DFT results

According to r²SCAN+rVV10, NbIr3 (110) deposited on cubic LaAlO3 (110) (remark: this method failed a lab check: work of separation) has an ideal work of separation of 2.46 J m⁻².

According to r²SCAN+rVV10, Ta2O5 (100) deposited on SiC (110) [F-43m] has an ideal work of separation of 2.05 J m⁻², a d_min (film–substrate) of 1.68 Å and a dipole-induced potential shift at the interface of 0.20 eV.